compound & symmetry & case & method & result \\
\hline
NiSr$_3$Si$_5$ & P$\bar{6}$2m & - & DFT (r2SCAN) & calculated density 3.83 g/cc; decomposition energy (negative if stable) -36 meV per atom; DOS(E$_F$) 0.37 per eV per atom \\
MoOsScZnBa$_4$O$_{12}$ & P4/mmm & - & r2SCAN+U+rVV10 & calculated density 7.08 g/cc; decomposition energy (negative if stable) 7 meV per atom \\
MgNiBO4 & Pnma & - & r2SCAN+U & calculated density 4.21 g/cc; decomposition energy (negative if stable) -9 meV per atom \\
RuBiF$_7$ & P$\bar{1}$ & - & r2SCAN+rVV10 & calculated density 5.78 g/cc; decomposition energy (negative if stable) -2 meV per atom; cohesion energy 3.99 eV per atom \\
BiAsS$_3$ & Pnma & - & r2SCAN+rVV10 & calculated density 5.09 g/cc; decomposition energy (negative if stable) 45 meV per atom; cohesion energy 3.24 eV per atom \\
Ni2InSb3 & P21 & - & r2SCAN+rVV10 & calculated density 8.00 g/cc; decomposition energy (negative if stable) 85 meV per atom; cohesion energy 3.64 eV per atom; DOS(E$_F$) 0.39 per eV per atom \\
ZrAu$_2$PtO$_5$ & P4mm & - & DFT (r2SCAN) & calculated density 8.89 g/cc; decomposition energy (negative if stable) 358 meV per atom; cohesion energy 4.73 eV per atom; DOS(E$_F$) 0.19 per eV per atom \\
Cu2Te3 & P21/m & no spin & r2SCAN+rVV10 & calculated density 6.76 g/cc; cohesion energy 3.18 eV per atom; DOS(E$_F$) 0.257 per eV per atom \\
PuTh$_2$La$_2$ & R$\bar{3}$m & - & r2SCAN+rVV10 & calculated density 10.11 g/cc; cohesion energy 4.94 eV per atom; DOS(E$_F$) 1.273 per eV per atom \\
Ti$_4$Si & P4/nmm & - & DFT (r2SCAN) & calculated density 4.35 g/cc; decomposition energy (negative if stable) 131 meV per atom; cohesion energy 4.98 eV per atom; DOS(E$_F$) 0.70 per eV per atom \\
KFeO(CO3) & Pnma & - & r2SCAN+U & calculated density 3.21 g/cc \\
ScMnMgO$_4$ & P4$_1$22 & - & r2SCAN+U & calculated density 3.92 g/cc; decomposition energy (negative if stable) 52 meV per atom \\
V$_4$PdO$_9$ & P4/n & - & r2SCAN+U & calculated density 4.59 g/cc; decomposition energy (negative if stable) 163 meV per atom \\
Cu3Zn2O5 & P2/m & - & DFT (r2SCAN) & calculated density 5.97 g/cc; decomposition energy (negative if stable) 39 meV per atom; cohesion energy 3.96 eV per atom \\
CaCu6O8 & Fm-3m & - & DFT (r2SCAN) & calculated density 4.75 g/cc; decomposition energy (negative if stable) 78 meV per atom; cohesion energy 4.25 eV per atom; DOS(E$_F$) 0.16 per eV per atom \\
MoZr$_2$GaN$_5$ & P1 & - & DFT (r2SCAN) & calculated density 6.27 g/cc; decomposition energy (negative if stable) 35 meV per atom; cohesion energy 6.06 eV per atom; DOS(E$_F$) 0.03 per eV per atom \\